DFT results

Q: What does DFT-r2SCAN give for Sr2Zr7O16 in R-3?
A: The κ_lat along the a axis at 300 K from the phonon Boltzmann equation in r2SCAN is 5.67 W m⁻¹ K⁻¹, the lattice contribution to the thermal conductivity along b at 300 K (Boltzmann transport, r2SCAN meta-GGA) is 5.67 W m⁻¹ K⁻¹, the lattice thermal conductivity κL in the c direction at 300 K from the phonon BTE with the r2SCAN functional is 6.72 W m⁻¹ K⁻¹, the mean free path above which phonons carry half of the heat at 300 K (Boltzmann transport, r²SCAN) is 38.9 nm, the lattice contribution to the thermal conductivity at 300 K (directional average, single isotope per element, r2SCAN + BTE) is 6.04 W m⁻¹ K⁻¹ and the Γ_4ph/Γ_total of heat-carrying phonons at 300 K (r2SCAN, BTE) is 3.5 %.

Task: estimate the DFT-r2SCAN result for ZrYO3 in C2.
Answer: κ_lat along the a axis at 300 K from the phonon Boltzmann equation in r2SCAN 2.78 W m⁻¹ K⁻¹, lattice contribution to the thermal conductivity along b at 300 K (Boltzmann transport, r2SCAN meta-GGA) 2.65 W m⁻¹ K⁻¹, lattice thermal conductivity κL in the c direction at 300 K from the phonon BTE with the r2SCAN functional 2.72 W m⁻¹ K⁻¹, mean free path above which phonons carry half of the heat at 300 K (Boltzmann transport, r²SCAN) 42.1 nm, lattice contribution to the thermal conductivity at 300 K (directional average, single isotope per element, r2SCAN + BTE) 2.66 W m⁻¹ K⁻¹ and Γ_4ph/Γ_total of heat-carrying phonons at 300 K (r2SCAN, BTE) 13.0 %

Q: What does DFT-r2SCAN give for Sc2AlN in C2/c (remark: without scattering by electrons; metallic, and in good metals electrons carry most of the heat; the lattice part leaves out scattering by electrons, so may be too high)?
A: The κ_lat along the a axis at 300 K from the phonon Boltzmann equation in r2SCAN is 7.22 W m⁻¹ K⁻¹, the lattice contribution to the thermal conductivity along b at 300 K (Boltzmann transport, r2SCAN meta-GGA) is 6.84 W m⁻¹ K⁻¹, the lattice thermal conductivity κL in the c direction at 300 K from the phonon BTE with the r2SCAN functional is 4.86 W m⁻¹ K⁻¹, the lattice contribution to the thermal conductivity at 300 K (directional average, single isotope per element, r2SCAN + BTE) is 6.26 W m⁻¹ K⁻¹ and the maximum over directions of the r2SCAN lattice thermal conductivity (LTC) at 300 K is 7.22 W m⁻¹ K⁻¹.

Q: What does DFT-r2SCAN give for InZnPS in R3m?
A: The κ_lat along the a axis at 300 K from the phonon Boltzmann equation in r2SCAN is 12.29 W m⁻¹ K⁻¹, the lattice contribution to the thermal conductivity along b at 300 K (Boltzmann transport, r2SCAN meta-GGA) is 12.29 W m⁻¹ K⁻¹, the lattice thermal conductivity κL in the c direction at 300 K from the phonon BTE with the r2SCAN functional is 15.05 W m⁻¹ K⁻¹, the mean free path above which phonons carry half of the heat at 300 K (Boltzmann transport, r²SCAN) is 163.4 nm, the lattice contribution to the thermal conductivity at 300 K (directional average, single isotope per element, r2SCAN + BTE) is 13.41 W m⁻¹ K⁻¹ and the Γ_4ph/Γ_total of heat-carrying phonons at 300 K (r2SCAN, BTE) is 15.0 %.

Task: estimate the DFT-r2SCAN result for ZrGe2O6 in P-31m.
Answer: κ_lat along the a axis at 300 K from the phonon Boltzmann equation in r2SCAN 17.75 W m⁻¹ K⁻¹, lattice contribution to the thermal conductivity along b at 300 K (Boltzmann transport, r2SCAN meta-GGA) 17.75 W m⁻¹ K⁻¹, lattice thermal conductivity κL in the c direction at 300 K from the phonon BTE with the r2SCAN functional 15.90 W m⁻¹ K⁻¹, mean free path above which phonons carry half of the heat at 300 K (Boltzmann transport, r²SCAN) 54.0 nm, lattice contribution to the thermal conductivity at 300 K (directional average, single isotope per element, r2SCAN + BTE) 17.56 W m⁻¹ K⁻¹ and Γ_4ph/Γ_total of heat-carrying phonons at 300 K (r2SCAN, BTE) 2.3 %

Q: What does DFT-r2SCAN give for LiAsO3 (lithium metaarsenate) in C2/c?
A: The κ_lat along the a axis at 300 K from the phonon Boltzmann equation in r2SCAN is 1.50 W m⁻¹ K⁻¹, the lattice contribution to the thermal conductivity along b at 300 K (Boltzmann transport, r2SCAN meta-GGA) is 1.46 W m⁻¹ K⁻¹, the lattice thermal conductivity κL in the c direction at 300 K from the phonon BTE with the r2SCAN functional is 2.77 W m⁻¹ K⁻¹, the mean free path above which phonons carry half of the heat at 300 K (Boltzmann transport, r²SCAN) is 10.2 nm, the lattice contribution to the thermal conductivity at 300 K (directional average, single isotope per element, r2SCAN + BTE) is 1.99 W m⁻¹ K⁻¹ and the Γ_4ph/Γ_total of heat-carrying phonons at 300 K (r2SCAN, BTE) is 22.9 %.

Q: What does r2SCAN+rVV10 give for VHgO3 in P-1?
A: The κ_lat along the a axis at 300 K from the phonon Boltzmann equation in r2SCAN is 3.52 W m⁻¹ K⁻¹, the lattice contribution to the thermal conductivity along b at 300 K (Boltzmann transport, r2SCAN meta-GGA) is 1.36 W m⁻¹ K⁻¹, the lattice thermal conductivity κL in the c direction at 300 K from the phonon BTE with the r2SCAN functional is 1.65 W m⁻¹ K⁻¹, the mean free path above which phonons carry half of the heat at 300 K (Boltzmann transport, r²SCAN) is 3.7 nm, the lattice contribution to the thermal conductivity at 300 K (directional average, single isotope per element, r2SCAN + BTE) is 2.10 W m⁻¹ K⁻¹ and the Γ_4ph/Γ_total of heat-carrying phonons at 300 K (r2SCAN, BTE) is 19.1 %.

Q: What does DFT-r2SCAN give for cadmoselite (cadmium selenide)?
A: The κ_lat along the a axis at 300 K from the phonon Boltzmann equation in r2SCAN is 6.59 W m⁻¹ K⁻¹, the lattice contribution to the thermal conductivity along b at 300 K (Boltzmann transport, r2SCAN meta-GGA) is 6.59 W m⁻¹ K⁻¹, the lattice thermal conductivity κL in the c direction at 300 K from the phonon BTE with the r2SCAN functional is 7.44 W m⁻¹ K⁻¹, the mean free path above which phonons carry half of the heat at 300 K (Boltzmann transport, r²SCAN) is 142.2 nm, the lattice contribution to the thermal conductivity at 300 K (directional average, single isotope per element, r2SCAN + BTE) is 7.00 W m⁻¹ K⁻¹ and the Γ_4ph/Γ_total of heat-carrying phonons at 300 K (r2SCAN, BTE) is 37.8 %.
Measurements on it find a thermal conductivity of 6.2 W/(m K) (hexagonal, point group 6mm, single crystal, in the basal plane, 293 K) and a thermal conductivity of 6.9 W/(m K) (hexagonal, single crystal, along c).

Q: What does DFT-r2SCAN give for La2S3 (lanthanum sulfide) in P2_1/m?
A: The κ_lat along the a axis at 300 K from the phonon Boltzmann equation in r2SCAN is 1.67 W m⁻¹ K⁻¹, the lattice contribution to the thermal conductivity along b at 300 K (Boltzmann transport, r2SCAN meta-GGA) is 2.96 W m⁻¹ K⁻¹, the lattice thermal conductivity κL in the c direction at 300 K from the phonon BTE with the r2SCAN functional is 1.98 W m⁻¹ K⁻¹, the mean free path above which phonons carry half of the heat at 300 K (Boltzmann transport, r²SCAN) is 24.8 nm, the lattice contribution to the thermal conductivity at 300 K (directional average, single isotope per element, r2SCAN + BTE) is 2.25 W m⁻¹ K⁻¹ and the Γ_4ph/Γ_total of heat-carrying phonons at 300 K (r2SCAN, BTE) is 5.1 %.
In experiments on La2S3 (phase not stated), the thermal conductivity is 2.3 W/(m K) (293 K). In experiments on La2S3 (γ, Th3P4-defect structure, I-43d), the thermal conductivity is 2.3 W/(m K).

Q: What does DFT-r2SCAN give for CdAg2SiTe2Se2 in C2?
A: The κ_lat along the a axis at 300 K from the phonon Boltzmann equation in r2SCAN is 0.56 W m⁻¹ K⁻¹, the lattice contribution to the thermal conductivity along b at 300 K (Boltzmann transport, r2SCAN meta-GGA) is 0.66 W m⁻¹ K⁻¹, the lattice thermal conductivity κL in the c direction at 300 K from the phonon BTE with the r2SCAN functional is 0.66 W m⁻¹ K⁻¹, the mean free path above which phonons carry half of the heat at 300 K (Boltzmann transport, r²SCAN) is 31.3 nm, the lattice contribution to the thermal conductivity at 300 K (directional average, single isotope per element, r2SCAN + BTE) is 0.62 W m⁻¹ K⁻¹ and the Γ_4ph/Γ_total of heat-carrying phonons at 300 K (r2SCAN, BTE) is 27.6 %.

Q: What does DFT-r2SCAN give for NpAc6O12 in R-3 (remark: without scattering by spins)?
A: The κ_lat along the a axis at 300 K from the phonon Boltzmann equation in r2SCAN is 4.14 W m⁻¹ K⁻¹, the lattice contribution to the thermal conductivity along b at 300 K (Boltzmann transport, r2SCAN meta-GGA) is 4.14 W m⁻¹ K⁻¹, the lattice thermal conductivity κL in the c direction at 300 K from the phonon BTE with the r2SCAN functional is 4.71 W m⁻¹ K⁻¹, the lattice contribution to the thermal conductivity at 300 K (directional average, single isotope per element, r2SCAN + BTE) is 4.33 W m⁻¹ K⁻¹ and the LTC in the direction of easiest heat flow at 300 K from the phonon Boltzmann equation at the r2SCAN level is 4.71 W m⁻¹ K⁻¹.

Task: estimate the DFT-r2SCAN result for AgCuCdSiTe4 in I-4.
Answer: κ_lat along the a axis at 300 K from the phonon Boltzmann equation in r2SCAN 2.21 W m⁻¹ K⁻¹, lattice contribution to the thermal conductivity along b at 300 K (Boltzmann transport, r2SCAN meta-GGA) 2.21 W m⁻¹ K⁻¹, lattice thermal conductivity κL in the c direction at 300 K from the phonon BTE with the r2SCAN functional 1.90 W m⁻¹ K⁻¹, mean free path above which phonons carry half of the heat at 300 K (Boltzmann transport, r²SCAN) 102.7 nm, lattice contribution to the thermal conductivity at 300 K (directional average, single isotope per element, r2SCAN + BTE) 2.13 W m⁻¹ K⁻¹ and Γ_4ph/Γ_total of heat-carrying phonons at 300 K (r2SCAN, BTE) 18.7 %

Task: estimate the DFT-r2SCAN result for GaCdSbTe in R3m.
Answer: κ_lat along the a axis at 300 K from the phonon Boltzmann equation in r2SCAN 7.90 W m⁻¹ K⁻¹, lattice contribution to the thermal conductivity along b at 300 K (Boltzmann transport, r2SCAN meta-GGA) 7.90 W m⁻¹ K⁻¹, lattice thermal conductivity κL in the c direction at 300 K from the phonon BTE with the r2SCAN functional 6.16 W m⁻¹ K⁻¹, mean free path above which phonons carry half of the heat at 300 K (Boltzmann transport, r²SCAN) 60.2 nm, lattice contribution to the thermal conductivity at 300 K (directional average, single isotope per element, r2SCAN + BTE) 7.47 W m⁻¹ K⁻¹ and Γ_4ph/Γ_total of heat-carrying phonons at 300 K (r2SCAN, BTE) 19.6 %

Task: estimate the DFT-r2SCAN result for Ba3Si2As4 in C2/c.
Answer: κ_lat along the a axis at 300 K from the phonon Boltzmann equation in r2SCAN 1.20 W m⁻¹ K⁻¹, lattice contribution to the thermal conductivity along b at 300 K (Boltzmann transport, r2SCAN meta-GGA) 0.95 W m⁻¹ K⁻¹, lattice thermal conductivity κL in the c direction at 300 K from the phonon BTE with the r2SCAN functional 1.09 W m⁻¹ K⁻¹, mean free path above which phonons carry half of the heat at 300 K (Boltzmann transport, r²SCAN) 18.4 nm, lattice contribution to the thermal conductivity at 300 K (directional average, single isotope per element, r2SCAN + BTE) 1.15 W m⁻¹ K⁻¹ and Γ_4ph/Γ_total of heat-carrying phonons at 300 K (r2SCAN, BTE) 13.0 %

Task: estimate the DFT-r2SCAN result for PbRb2O3 in Cmc2_1.
Answer: κ_lat along the a axis at 300 K from the phonon Boltzmann equation in r2SCAN 0.91 W m⁻¹ K⁻¹, lattice contribution to the thermal conductivity along b at 300 K (Boltzmann transport, r2SCAN meta-GGA) 0.88 W m⁻¹ K⁻¹, lattice thermal conductivity κL in the c direction at 300 K from the phonon BTE with the r2SCAN functional 1.67 W m⁻¹ K⁻¹, mean free path above which phonons carry half of the heat at 300 K (Boltzmann transport, r²SCAN) 5.8 nm, lattice contribution to the thermal conductivity at 300 K (directional average, single isotope per element, r2SCAN + BTE) 1.16 W m⁻¹ K⁻¹ and Γ_4ph/Γ_total of heat-carrying phonons at 300 K (r2SCAN, BTE) 15.8 %

Q: What does DFT-r2SCAN give for Ga2Cu2TeS3 in C2?
A: The κ_lat along the a axis at 300 K from the phonon Boltzmann equation in r2SCAN is 8.53 W m⁻¹ K⁻¹, the lattice contribution to the thermal conductivity along b at 300 K (Boltzmann transport, r2SCAN meta-GGA) is 6.93 W m⁻¹ K⁻¹, the lattice thermal conductivity κL in the c direction at 300 K from the phonon BTE with the r2SCAN functional is 8.18 W m⁻¹ K⁻¹, the mean free path above which phonons carry half of the heat at 300 K (Boltzmann transport, r²SCAN) is 188.8 nm, the lattice contribution to the thermal conductivity at 300 K (directional average, single isotope per element, r2SCAN + BTE) is 7.98 W m⁻¹ K⁻¹ and the Γ_4ph/Γ_total of heat-carrying phonons at 300 K (r2SCAN, BTE) is 11.4 %.